Calculated properties

PET-OMAD-S (machine-learned potential) gives BeMgSn2As4 (I-42m) an elastic modulus C44 of 35.33 GPa, a VRH Poisson's ratio of 0.293, a polycrystalline longitudinal elastic wave velocity vl of 4.353 km s⁻¹, a transverse sound velocity vt of the polycrystalline aggregate of 2.355 km s⁻¹ and a Debye temperature from elastic constants of 269.4 K.
r²SCAN predicts that TaZrCrRu (P4mm) has a lattice constant a of 3.164 Å, a cell length c of 6.464 Å, a mass per unit volume of 10.92 g/cm^3 and an average nearest-neighbor distance ⟨dNN⟩ of 2.729 Å.
r²SCAN predicts that LaYTa2O8 (P2) ((001) in-plane biaxial strain of +1.2%) has an energy relative to the unstrained structure of 2.695 meV atom⁻¹ and a ⟨σ∥⟩ (tension positive) of 2.696 GPa.
LDA predicts that SnCSi (Imm2) (+1.2% biaxial strain in the (001) plane) has a mean atomic volume of 16.5 Å^3/atom.
PBEsol+DMFT gives Fe2CoPt3 (P2/m) a largest long-lived d-shell local moment in the paramagnetic state of 2.707 μB and a largest instantaneous d-electron local moment of 2.899 μB.
PBEsol+DMFT predicts that ScNi2In (Immm) has a largest long-lived d-shell local moment in the paramagnetic state of 0.088 μB, a largest instantaneous d-electron local moment of 0.988 μB and a quasiparticle mass enhancement of 1.304.
HSE06 gives Ba3MgO (Pm-3m) ((001) in-plane biaxial strain of -1%) a theoretical bandgap of 0.00 eV.
PET-OMAD-S (machine-learned potential) predicts that Ba2Te2SeS3 (Fmm2) has a ΔEf of -1.07 eV/atom.
PBE0 predicts that AgInTe2 (C2) has a theoretical bandgap of 1.22 eV. Measurements on AgInTe2 (chalcopyrite, I-42d) find a band gap of 0.96 eV.
HSE06 gives InGaAl3As5 (R3m) a theoretical bandgap of 1.32 eV.
r²SCAN gives Ga2AlP2As (Imm2) (+3% biaxial strain in the (010) plane, other dimensions held) a theoretical min. direct gap of 1.656 eV.
r2SCAN+D3(BJ) gives NbTiMoS6 (P3m1) a ΔEf of -1.24 eV/atom.